Calculated properties

At the PBEsol level, the Al-Cd compound AlCd (space group P-3m1) (2 + 2 superlattice) shows an electronic DOS in a window of about ±0.4 eV centered on the Fermi energy of 0.347 states/eV per atom. At the PBEsol level, Cs2CaGeCl6 (space group Fm-3m) shows an average electronic part of the relative permittivity of 3.413, a polarization-averaged long-wavelength refractive index of 1.847 and an optical anisotropy Δn (ne − no) of 0.000. According to r2SCAN, RbAgH2Br4 (space group I222) has an average volume per atom of 28.0 Å^3/atom. At the r2SCAN level, YInOSe2 (space group Aem2) (on the lattice of LaInOSe2) shows a calculated energy gap of 1.31 eV. At the r2SCAN level, the magnesium lead tin sulfide MgPb3SnS5 (space group R3m) shows a cell length a of 4.080 Å, a c-axis length of 50.81 Å, a ρ_calc of 6.290 g/cc, a ⟨dNN⟩ of 2.867 Å, a shortest center-to-vertex distance in the Pb coordination polyhedron of 2.953 Å and a longest Pb bond length in the first coordination shell of 2.991 Å. At the SG4 level, GaAl4N2P3 (space group I-4m2) (+1.6% biaxial strain in the (001) plane, other dimensions held) shows a strain energy Es of 6.566 meV atom⁻¹ and a half-trace of the in-plane stress tensor (compression negative) of 4.175 GPa. According to PBEsol, the calcium ytterbium cobalt germanide CaYbCo4Ge4 (space group Cmmm) (remark: doubtful: it relaxed to a cell whose proportions differ from the given one's by over 8%) has an electronic DOS in a window of about ±0.4 eV centered on the Fermi energy of 1.539 states/eV per atom, a Voigt–Reuss–Hill shear modulus of 70.15 GPa, a Hill-averaged Young's modulus of 175.7 GPa, a highest zone-center phonon frequency of the computed cell of 310.0 cm^-1, a ΔH_mix relative to YbCo2Ge2 (I4/mmm) and CaCo2Ge2 (I4/mmm) of 1.534 meV atom⁻¹ and a Poisson's ratio (Hill) of 0.252. At the r2SCAN level, the platinum nickel silicide PtNiSi2 (space group Pmc21) shows a ρ_calc of 9.561 g/cc, a ⟨dNN⟩ of 2.316 Å, a cell length a of 3.454 Å, a length of lattice vector b of 5.811 Å, a c-axis length of 5.364 Å and a ⟨d⟩ from the Pt site to its 6 NNs of 2.510 Å. According to MS-PBEl, the chromium tantalum carbide Cr2Ta2C3 (space group C2/m) has an electronic DOS in a window of about ±0.2 eV centered on the Fermi energy of 0.469 states/eV per atom. According to HSE06, HgMn3S2Te2 (space group R3m) (remark: not the ground state) has a maximum atom-resolved spin moment of 4.625 Bohr magnetons. According to PET-MAD-S 1.6 (machine-learned potential), V4W (space group R-3m) has an elastic stiffness coefficient c44 of 50.19 GPa, a Poisson's ratio (Hill) of 0.378, a longitudinal wave velocity of the polycrystalline aggregate of 4.769 km/s, a transverse wave speed cT in a polycrystalline solid of 2.112 km/s and a ΘD (elastic) of 293.9 K. At the LDA level, InAl3P3Sb (space group P3m1) shows a harmonic mean of the directional hole effective masses of 0.275 m_e. According to PET-OMat-S+D3(BJ) (machine-learned potential), AgGaP2Se6 (space group C2) has a Voigt–Reuss–Hill shear modulus of 9.57 GPa, a Hill-averaged Young's modulus of 25.42 GPa, a highest zone-center phonon frequency of the computed cell of 454.8 cm^-1 and a Poisson's ratio (Hill) of 0.328. According to PBEsol, the tantalum phosphide Ta2P3 (space group P-6m2) (on the lattice of Mo2P3) has a softest optical mode frequency at q = 0 (negative if unstable) of 113.7 cm^-1. According to HISS, the palladium germanide Pd3Ge (space group Pm-3m) (on the lattice of Pd3Sn) (remark: without LO-TO splitting) has a maximum zone-center phonon frequency (no LO-TO splitting) of 190 cm^-1. At the PBEsol level, the V-Ga compound VGa (space group Cmmm) (remark: doubtful: it relaxed to a cell whose proportions differ from the given one's by over 8%) shows a transverse wave speed cT in a polycrystalline solid of 3.022 km/s and a ΘD (elastic) of 423.1 K. At the PET-OMat-S (machine-learned potential) level, Pb2SeTe (space group P4/nmm) (+0.8% biaxial strain in the (001) plane) shows a softest optical mode frequency at q = 0 (negative if unstable) of -46.91 cm^-1. At the vdW-DF-C09 level, the La-Y-Al compound La3YAl8 (space group P3m1) (remark: doubtful: it includes the strain energy of another functional's geometry) shows an E_form of -0.49 eV/atom. According to r2SCAN, InGa5ScSb7 (space group R3m) has a softest optical mode frequency at q = 0 (negative if unstable) of 16.35 cm^-1. According to EAM (force field), alpha-cobalt (space group P63/mmc) (-1% uniaxial strain along [1-100]) (remark: without LO-TO splitting) has a maximum zone-center phonon frequency (no LO-TO splitting) of 360 cm^-1. At the PBEsol level, K4SiGeAs4 (space group I222) (remark: doubtful) shows an average electronic part of the relative permittivity of 6.932 and a polarization-averaged long-wavelength refractive index of 2.633. At the PET-MAD-S 1.6+D3(BJ) (machine-learned potential) level, NaAgS (space group F-43m) shows a Voigt–Reuss–Hill shear modulus of 20.61 GPa, a Hill-averaged Young's modulus of 54.21 GPa, an elastic stiffness coefficient c11 of 75.87 GPa, an elastic stiffness coefficient c12 of 35.51 GPa, an elastic stiffness coefficient c44 of 20.89 GPa and a Poisson's ratio (Hill) of 0.316. According to r2SCAN+D3(BJ)-ATM, Ca3CdO4 (space group Pmmm) (-1.5% biaxial strain in the (001) plane, other dimensions held) has a calculated direct gap Eg,dir of 3.523 eV. According to HSE06, the Zr-V-Al compound Zr2VAl3 (space group R-3m) (+2.4% uniaxial strain along [0001], other dimensions held) has a softest optical mode frequency at q = 0 (negative if unstable) of 135.1 cm^-1. According to PBEsol, SiGe (space group Imm2) (-0.8% biaxial strain in the (001) plane) has a strain energy Es of 1.342 meV atom⁻¹ and a half-trace of the in-plane stress tensor (compression negative) of -1.211 GPa. According to MS0, the radium zirconium tin oxide Ra2ZrSnO6 (space group Fm-3m) has an E_form of -2.91 eV/atom. At the HSE06 level, Ba2Ca2As2O (space group I4/mmm) shows a calculated direct gap Eg,dir of 1.098 eV. At the PET-OMAD-S (machine-learned potential) level, CrB-type vanadium monoboride (+2.4% biaxial strain in the (100) plane) (remark: without LO-TO splitting) shows a maximum zone-center phonon frequency (no LO-TO splitting) of 720 cm^-1. At the r2SCAN level, BaSrTe2O8 (space group R-3) shows a calculated direct gap Eg,dir of 3.244 eV. According to LDA, Ge5SiN8 (space group R-3m) has an E_form of -0.51 eV/atom. At the sX-LDA level, CdHgSeTe (space group Pm) (+1.6% uniaxial strain along [001], other dimensions held) shows a calculated direct gap Eg,dir of 0.263 eV. According to r2SCAN+D3(BJ), ZrTiTe4 (space group C2/m) (+2.4% uniaxial strain along [100], other dimensions held) has an electronic DOS in a window of about ±0.2 eV centered on the Fermi energy of 0.306 states/eV per atom, a strain energy Es of 1.818 meV atom⁻¹ and a uniaxial stress (+ tensile, − compressive) of 0.763 GPa.